Simulation summary

1. NiLaAs (No. 194): vdW-DF-cx lowest zone-center optical phonon frequency (negative if imaginary) 58.02 cm⁻¹
2. GaPd2MgSr (No. 119): PET-OMAD-S (machine-learned potential) lowest zone-center optical phonon frequency (negative if imaginary) 97.27 cm⁻¹
3. CdTe (No. 194): PBEsol lowest zone-center optical phonon frequency (negative if imaginary) 62.40 cm⁻¹
4. AlZnTi (No. 187), in the TiZnGa lattice: HSEsol lowest zone-center optical phonon frequency (negative if imaginary) 104.5 cm⁻¹
5. GaInCa2N2 (No. 99), at 6 GPa: PBEsol lowest zone-center optical phonon frequency (negative if imaginary) 116.0 cm⁻¹
6. Zr4S5Se3 (No. 6): rVV10 lowest zone-center optical phonon frequency (negative if imaginary) 26.57 cm⁻¹
7. Ga2VTa (No. 38), +1.6% (001) biaxial strain: PBEsol lowest zone-center optical phonon frequency (negative if imaginary) 75.87 cm⁻¹
8. SrIrCuZn (R3m), -0.5% uniaxial strain along [1-100]: PET-MAD-S 1.6 (machine-learned potential) lowest zone-center optical phonon frequency (negative if imaginary) 64.82 cm⁻¹
9. Nb2S (No. 129): HSE06+D3(BJ) lowest zone-center optical phonon frequency (negative if imaginary) 75.10 cm⁻¹
10. Pd4HfLu3 (No. 8), +1.6% strain applied along the [001] axis: HSE06 lowest zone-center optical phonon frequency (negative if imaginary) 35.90 cm⁻¹
11. InNi2PdSb (No. 156), at 10 GPa: HSE12 lowest zone-center optical phonon frequency (negative if imaginary) 99.38 cm⁻¹
12. AlCo2Cr (No. 225), +1% (001) biaxial strain: PBEsol lowest zone-center optical phonon frequency (negative if imaginary) 231.4 cm⁻¹
13. PtFe2Ni (R-3m): PBEsol lowest zone-center optical phonon frequency (negative if imaginary) 75.75 cm⁻¹
14. ScGe (Cmcm), +1.6% biaxial strain in the (001) plane: LDA lowest zone-center optical phonon frequency (negative if imaginary) 110.7 cm⁻¹
15. NiZnF4 (I-4): PET-OMat-S (machine-learned potential) lowest zone-center optical phonon frequency (negative if imaginary) 87.04 cm⁻¹
16. MgAuP (P4/nmm): PET-MAD-S 1.6 (machine-learned potential) lowest zone-center optical phonon frequency (negative if imaginary) -42.56 cm⁻¹